{"compound": "BaPdO3", "space_group": "No. 12", "method": "MACE-MPA-0+D3(BJ) (machine-learned potential)", "bulk modulus [GPa]": 69}
{"compound": "BaMgPdAl", "space_group": "No. 160", "method": "MACE-MPA-0 (machine-learned potential)", "bulk modulus [GPa]": 31}
{"compound": "Fr2NaTlCl6", "space_group": "No. 225", "method": "PET-MAD-S 1.6 (machine-learned potential)", "bulk modulus [GPa]": 27}
{"compound": "ZnGeSbAs", "space_group": "No. 24", "method": "DFT-LDA", "bulk modulus [GPa]": 66}
{"compound": "BaBi2", "space_group": "I41/amd", "method": "DFT (PBEsol)", "bulk modulus [GPa]": 41}
{"compound": "HfFeIrGa", "space_group": "F-43m", "method": "DFT (PBEsol)", "bulk modulus [GPa]": 220}
{"compound": "Mn6CN2", "space_group": "P-31m", "method": "MACE-MPA-0 (machine-learned potential)", "bulk modulus [GPa]": 96}
{"compound": "Ba3SrSe3Te", "space_group": "No. 71", "method": "DFT (PBEsol)", "bulk modulus [GPa]": 39}
{"compound": "Pd2Si", "space_group": "No. 189", "method": "MACE-MPA-0 (machine-learned potential)", "bulk modulus [GPa]": 173}
{"compound": "Ti3Se", "space_group": "No. 223", "method": "r2SCAN meta-GGA", "bulk modulus [GPa]": 121}
{"compound": "BeZn2TeSe2", "space_group": "Cm", "method": "HSE06 hybrid DFT", "bulk modulus [GPa]": 61}
{"compound": "MnFe2Ni2", "space_group": "P4/mmm", "method": "MACE-MPA-0 (machine-learned potential)", "remark": "doubtful: it relaxed to a cell whose proportions differ from the given one's by over 8%", "bulk modulus [GPa]": 153}